Simulation summary

Q: What does r2SCAN give for a slab model of the (110) surface of La₅ScZn₄ intermetallic (thickness ~8 Å, Hg replacing the outermost Zn atoms)?
A: The work function is 3.29 eV.